Simulation summary

r²SCAN run on C replacing Si at the Σ5 (210) symmetric tilt boundary about [001] in fluorite-structured NiSi2, solute coverage of one atom per 1.30 nm² (remark: not checked against measurements; the solute relaxes over 1 Å off that site) finished: min E_seg vs. substitutional solute in bulk NiSi2 (E_seg < 0: segregation favored) = -2.31 eV